Computed values

Q: What does r2SCAN give for a nitrogen dangling bond with three Ga neighbours plus an added F atom, near the interface of an Al2SiO5 on GaN(0001) stack (distance from interface 2 1.2 Å, within GaN, (000-1) N-face in contact with Al2SiO5) (remark: one site in one model; the site was built around H, so may be tight; a lower structure may be missing; the passivant doesn't stay bonded at the defect; the defect moves or rebonds away from this site; its depth differs with its charge; not checked against measurements)?
A: The energy gained by binding F, relative to interstitial F 5.1 Å into GaN, for EF at the GaN valence-band edge is 3.48 eV, the E_bind(F) w.r.t. F_i 5.1 Å into GaN, positive if bound, EF = E_midgap of GaN is 3.14 eV and the binding energy (positive if bound) relative to interstitial F 5.1 Å into the GaN, Fermi level at the CBM of GaN is 2.97 eV.